DFT results

Calculations on the O$_{i}$-La$_{Al}$ complex in alpha-alumina (space group R$\bar{3}$c) (charge -1, spin 1/2, about C1 symmetry, nucleus: O with 2 Al at 1.85 Å, 1 O at 1.87 Å and 1 La at 2.44 Å, part of the defect and with the most spin) with hybrid DFT (HSE06) (remark: this charge is never the stable one) yield a p contribution to the site's PAW-sphere spin magnetisation of 0.445 electrons.
With hybrid DFT (HSE06), we obtain for the Nb$_{Hf}$-N$_{O}$ complex in m-hafnium oxide (charge +1, spin 1/2, on the O site with 3 Hf at a mean 2.08 Å, about C1 symmetry, nucleus: O with 3 Hf at 2.17 to 2.27 Å and 1 Nb at 2.20 Å, 2.85 Å from the atom with the most spin) (remark: this charge is never the stable one) a p contribution to the site's PAW-sphere spin magnetisation of 0.018 electrons.